Calculated properties

Q: What does r2SCAN molecular dynamics give for the C PKA in SiC (carborundum) [P63mc, #186] (polytype 4H, site: one of the inequivalent positions, coordination: 4 Si, cell: 192 atoms at 0 K, recoil direction: [0.59 -1 0.41 -0.04], angle to bonded-neighbor direction: 34°, impact parameter: 0.4 Å to C lying 3.0 Å ahead) (remark: not checked against measurements; from the kinematics of one head-on collision with a free atom)?
A: The minimum incident H ion energy to transfer the threshold displacement energy (any surviving defect) is 99.4 eV, the minimum incident He ion energy to transfer the threshold displacement energy (any surviving defect) is 37.9 eV, the minimum incident B ion energy to transfer the threshold displacement energy (any surviving defect) is 28.5 eV, the minimum incident F ion energy to transfer the threshold displacement energy (any surviving defect) is 29.9 eV, the minimum incident Ar ion energy to transfer the threshold displacement energy (any surviving defect) is 39.9 eV and the minimum incident As ion energy to transfer the threshold displacement energy (any surviving defect) is 59.6 eV.

Task: estimate the r2SCAN molecular dynamics result for the Si PKA in Si (elemental silicon) [Fd-3m, #227] (T = 0 K, 144 atoms, CN = 4 (Si), initial velocity along [0.03 -1 0.37], 43° off the PKA→bonded neighbor vector, impact parameter b = 1.2 Å to Si 4.3 Å ahead) (remark: not checked against measurements; may be too low, as the damage wasn't relaxed; from the kinematics of one head-on collision with a free atom).
Answer: minimum incident H ion energy to transfer the threshold displacement energy (any surviving defect) 112 eV, minimum incident He ion energy to transfer the threshold displacement energy (any surviving defect) 34.3 eV, minimum incident B ion energy to transfer the threshold displacement energy (any surviving defect) 18.7 eV, minimum incident F ion energy to transfer the threshold displacement energy (any surviving defect) 15.6 eV, minimum incident Ar ion energy to transfer the threshold displacement energy (any surviving defect) 15.5 eV and minimum incident As ion energy to transfer the threshold displacement energy (any surviving defect) 18.9 eV

Task: estimate the r2SCAN molecular dynamics result for a recoiling N atom in Si3N4 (β-Si3N4 structure, off the threefold axes, bonded to 3 Si, 182-atom cell at 0 K, kicked about 3° off the line of one of its bonds, towards that neighbour, 3° from pointing at a bonded neighbour, 90° from the c axis, on a line that passes 0.1 Å from the Si atom 1.7 Å ahead) (remark: not checked against measurements; from the kinematics of one head-on collision with a free atom).
Answer: minimum incident H ion energy to transfer the threshold displacement energy (any surviving defect) 179 eV, minimum incident He ion energy to transfer the threshold displacement energy (any surviving defect) 64.8 eV, minimum incident B ion energy to transfer the threshold displacement energy (any surviving defect) 45.6 eV, minimum incident F ion energy to transfer the threshold displacement energy (any surviving defect) 45.8 eV, minimum incident Ar ion energy to transfer the threshold displacement energy (any surviving defect) 58.3 eV and minimum incident As ion energy to transfer the threshold displacement energy (any surviving defect) 84.4 eV

Task: estimate the r2SCAN molecular dynamics result for the O PKA in HfO2 (hafnium dioxide) (monoclinic baddeleyite, a < b < c, β = 99°, PKA coordinated by 4 Hf, 192-atom supercell at 0 K, recoil direction about 3° from [-100] and 43° from the direction to a bonded neighbor, impact parameter 1.2 Å to the O atom 2.2 Å ahead) (remark: this method missed its lab check in oxides; may be off, as a trajectory didn't conserve energy well; from the kinematics of one head-on collision with a free atom).
Answer: minimum incident H ion energy to transfer the threshold displacement energy (any surviving defect) 88.3 eV, minimum incident He ion energy to transfer the threshold displacement energy (any surviving defect) 30.8 eV, minimum incident B ion energy to transfer the threshold displacement energy (any surviving defect) 20.5 eV, minimum incident F ion energy to transfer the threshold displacement energy (any surviving defect) 19.8 eV, minimum incident Ar ion energy to transfer the threshold displacement energy (any surviving defect) 24.1 eV and minimum incident As ion energy to transfer the threshold displacement energy (any surviving defect) 34.0 eV